GGA-PBEsol gives Si at the Ge position (4-fold site) in SnPd₄Ca₂Ge₃ (P-4m2) (on 1 of 12 sublattice sites) a density of states within about 0.4 eV of the Fermi level of 0.487 states/eV per atom.

r²SCAN predicts that Bi₆Se₂S₄Te₃ (Cm) (remark: doubtful: it includes the strain energy of another functional's geometry) has a formation energy of -0.37 eV/atom.